Calculated properties

Within DFT-PBEsol, a v_Cr^{0} center in Cr2Ir9Ni in P4/mmm (relative to the pure elements, supercell of 48 atoms) is found to have an E_f of 3.12 eV. Within optB88-vdW, a v_Se^{0} center in TaPtSe2Te2 in P-3m1 (relative to the pure elements, supercell of 24 atoms) (remark: doubtful: it includes the strain energy of another functional's geometry) is found to have an E_f of 1.75 eV. A neutral Ta vacancy in TiTa2Ru6Al3 in P-3m1 (36-atom cell, from the pure elements) was studied in DFT (LDA) (remark: doubtful: it includes the strain energy of another functional's geometry), where its E_f equals 5.71 eV. A v_I^{0} center (2-fold site) in AlBrI2 in Cm (relative to the pure elements, supercell of 36 atoms) was studied in optPBE-vdW (remark: doubtful: it includes the strain energy of another functional's geometry), where its E_f equals 3.85 eV.